{"compound": "SiH3 adsorbed on the Si-terminated Mo3Si(110) surface pre-covered by 17.7 Mo nm⁻²", "system": "surface cell area 1.35 nm²", "method": "rev-vdW-DF2", "remark": "an adsorbed state may be short-lived", "shortest Si–Mo bond length between adsorbate and surface [angstrom]": 3.00, "shortest H–Mo bond length between adsorbate and surface [angstrom]": 1.93, "longest silicon-hydrogen bond length in the adsorbate [angstrom]": 1.62}
{"compound": "reaction [Pd(C2H4NO2)(H2O)2]⁺(aq) ⇌ [Pd(C2H4NO2)(OH)(H2O)](aq) + H⁺(aq)", "system": "ligand, in any protonation state: glycinate", "method": "PBE0-D3(BJ)/SMD//B3LYP-D4 with 12 explicit outer waters", "remark": "the same calculation in ωB97M-V/SMD missed its lab check; the method's mean absolute error on like measurements is 2.2 log units", "pKa (25 °C)": 4.5}
{"compound": "Zn on Ta's site in amorphous Ru37Ta37N26", "system": "mean over sites", "method": "r2SCAN", "remark": "a learned potential made the glass", "Bader charge on the Zn atom [e]": 0.40, "atomic volume of Zn from Bader analysis [Å3]": 12.2, "magnetic moment on Zn [μ_B]": 0, "nearest-neighbour distance from Zn [angstrom]": 2.17}
{"compound": "2H-WS2 (P63/mmc) with Ge on 2.08% of the S sites (7.7×10²⁰ cm⁻³)", "system": "bulk layered crystal, periodic array of neutral dopants, at the undoped r2SCAN+rVV10 lattice, site symmetry 3m, no spin-orbit coupling", "method": "TASK on r2SCAN+rVV10 geometries", "remark": "not checked against measurements; another form is close in energy, and other methods may prefer it; one dopant per cell can't show mixed charge states", "number of free charge carriers in the host bands per impurity atom": 0.00}